Computed values

ZrMoC2 (P-6m2) was studied in DFT (PBEsol), where its volume equals 11 Å³/atom.

T2-MgAl$_{2}$C$_{2}$ (under 8 GPa) was studied in PW91, where its computed smallest direct gap equals 3.047 eV.

hexagonal magnesium diboride was studied in DFT (r2SCAN), where its density of states within about 0.2 eV of the Fermi level equals 0.218 states/eV per atom and its mean Fermi velocity equals 8.784 10⁵ m/s.

trigonal ordered Sc$_{0.5}$Al$_{0.5}$N (P3m1) was studied in AM05, where its lowest optical phonon at the zone centre (negative if imaginary) equals 207.2 cm⁻¹.